DFT results

With optB88-vdW//rev-vdW-DF2, we obtain for the reaction MoOCl4* → MoOCl3* + Cl* on Si-terminated Mo5Si3(110) (remark: this method puts whole depositions too far uphill; a bond is so stretched that an adsorbate may be little more than its pieces) a reaction energy (each species adsorbed separately) of -1.22 eV. Calculations on an ordered monolayer of the sulfonic acid C10H5F17O3S (R-SO3H → RSO3* + H*, R = 1H,1H,2H,2H-perfluorodecyl, H* on a surface anion) on unmodified WO3(001) in the monoclinic phase (packing density 3.69 molecules/nm², 2 per supercell) with r²SCAN+rVV10 on rev-vdW-DF2 geometries (remark: not checked against measurements; protons moved, so the layer isn't quite the equation's product) yield a reaction energy per molecule (from the uncoated surface and the gas, negative if favourable) of -2.34 eV. With PBE0-D3(BJ)//ωB97X-D3(BJ), we obtain for the gas-phase dissociation Zn(NMe2)2 → Zn(NMe2) + NMe2 (remark: not checked against measurements) a bond dissociation energy at 0 K of 2.81 eV. Calculations on the reaction O-H* + AlMe3 → O-AlMe2* + CH4 (first ligand exchange) on Si(100)-(2×1), with one OH and one H on each dimer, and every OH on the same side of the row (1.18 nm² cell) with transition-state theory on HSE06-D3(BJ)//r²SCAN+rVV10 with a CCSD(T) cluster correction (remark: r2SCAN+rVV10 missed its lab check on barriers) yield a log10 of the rate of crossing the barrier in s⁻¹ (from the gas at 1 Torr, per free site, 400 °C) of 4.5, a log10 of the rate constant of crossing the barrier in s⁻¹ (from the adsorbed state, 100 °C) of 4.4, a log10 of the rate constant of crossing the barrier in s⁻¹ (from the adsorbed state, 200 °C) of 6.5, a log10 of the rate constant of crossing the barrier in s⁻¹ (from the adsorbed state, 300 °C) of 7.9 and a log10 of the rate constant of crossing the barrier in s⁻¹ (from the adsorbed state, 400 °C) of 8.8. With DFT (LDA), we obtain for polar orthorhombic (Pca21) HfO2 with Ga on 12.5% of the cation sites and Nb on 12.5% of the cation sites (σ = 0, Hf24Ga4Nb4O64 SQS (one configuration), monodomain, direction 1 = longest axis, direction 3 = +P defined from the fluorite structure) (remark: not checked against measurements) a piezoelectric constant e31 of -2.56 C/m², a piezoelectric constant e32 of -1.85 C/m², a piezoelectric constant e15 of -0.42 C/m² and a piezoelectric constant e24 of 0.89 C/m². With DD-r²SCAN + one-dimensional multiphonon theory with HSE06 coupling, we obtain for F in an interstitial position in monoclinic ZrO2 in P21/c, No. 14 (total spin moment of 1 μB in the 0 charge state and 0 μB in the -1 charge state, with a metastable structure in the -1 charge state) (remark: such values missed their lab check badly, and real capture can be far faster) a direct multiphonon capture cross-section at 300 K (electron capture at charge 0) of 8e-22 cm². Calculations on a C dopant on a Sb site in orthorhombic Sb2Se3 in Pnma, No. 62 (Wyckoff 4c, CN = 5 (Se), d_avg = 2.84 Å) with DD-RSH-CAM (remark: this method missed its lab check on levels) yield a zero phonon line (hole capture at charge -1) of 1.25 eV. Calculations on the 13 O atoms (those within 4 Å of the defect) at interstitial H (charge -1; as H on metal; nearest metals In at 1.8 Å, Zn at 2.2 Å, Zn at 2.9 Å, Zn at 2.9 Å and Ga at 3.1 Å) in amorphous In-Ga-Zn-O (In:Ga:Zn = 1:3:2) with DFT (r2SCAN) (remark: not checked against measurements; a learned potential made the glass; usually not the lowest form at this charge; includes a lasting rearrangement of the glass; without the cell's charged background, about 0.2 eV higher per unit of positive charge) yield a mean initial-state O 1s binding-energy shift (relative to the same atoms without the defect) of -0.07 eV. Calculations on N-site Si at the (111) ISF in cubic GaN in F-43m, No. 216 (net charge -1 e) with DFT (r2SCAN) (remark: not checked against measurements) yield a segregation energy (on the site nearest the fault plane, negative if bound, from the side of the polar fault on which the guest's energy is lower) of 0.213 eV and a segregation energy (on the lowest site near the fault, negative if bound, from the side of the polar fault on which the guest's energy is lower) of 0.060 eV. Calculations on the recoil ejection of H from the surface of (0001)-oriented beta-Si3N4 with 6.0 NH2 plus 6.0 NH per nm² of surface (outermost H atom with 1 H-N bond to the surface, recoil along the outward surface normal, 1.50 nm² cell, 0 K) with PBEsol on r²SCAN geometries (remark: not checked against measurements) yield a frozen-atom removal energy (to take neutral H far away with every atom frozen) of 5.15 eV. Calculations on Ag on a lattice site in cubic W in Im-3m, No. 229 with optB86b-vdW on r²SCAN geometries (remark: not checked against measurements) yield a solution energy (against bulk Ag) of 2.33 eV. Calculations on a Mg dopant on an Al site in α-Al2O3 in R-3c, No. 167 with r²SCAN with HSE06 band edges + a polaron self-interaction correction (remark: this method missed its lab check on levels) yield a zero phonon line (electron capture at charge 0) of 6.52 eV, a relaxation energy (electron capture at charge 0) of 1.40 eV, a mean phonon energy (electron capture at charge 0) of 76 meV, a lower bound on the Huang Rhys factor (electron capture at charge 0) of 18.3, a classical barrier to nonradiative capture (electron capture at charge 0) of 4.68 eV and an emission width at 300 K (electron capture at charge 0) of 0.81 eV. With PBEsol on HSE06 geometries, we obtain for a lattice vacancy in diamond-cubic Ge (at the measured lattice, charge -3, spin 1/2, about C1 symmetry, nucleus: Ge with 3 Ge at 2.49 to 2.54 Å, 3.19 Å from the atom with the most spin) (remark: probably depends on the cell's size; sensitive to the k-mesh) a net spin on the atom (in its Voronoi cell) of 0.084 electrons. Calculations on the gas-phase dissociative electron attachment e⁻ + Ni(PMe3) → Ni⁻ + PMe3 with ωB97M-V//ωB97X-D3(BJ) (remark: not checked against measurements; unsure, as CCSD(T) disagrees; the double hybrid and the other functionals disagree; a ground state's spin is unsure) yield a thermochemical threshold energy at 0 K of 0.02 eV. With B2GP-PLYP-D3(BJ)//ωB97X-D3(BJ), we obtain for the gas-phase dissociative ionization e⁻ + GeClI → GeI⁺ + Cl + 2 e⁻ (remark: not checked against measurements) a thermochemical threshold energy at 0 K of 11.06 eV. With PBE0-D3(BJ)//ωB97X-D3(BJ), we obtain for the gas-phase ion-pair formation e⁻ + GaCl(NEt2) → Ga(NEt2)⁺ + Cl⁻ + e⁻ (remark: not checked against measurements) a thermochemical threshold energy at 0 K of 6.13 eV.